DFT results

Crystal  Space group  System  Functional  Calculated band-gap energy [eV]
Al$_{4}$SiGe$_{3}$P$_{4}$  Cm  biaxially strained by +2% in the (001) plane, cell otherwise fixed  DD-r2SCANH  1.21
HfScSi  Ima2  -  HSE  0.00
MgHfPtZn  F$\bar{4}$3m  pressurized to 15 GPa  HSE  0.00
PdPtNi$_{2}$GeSi  P4mm  -  LDA  0.00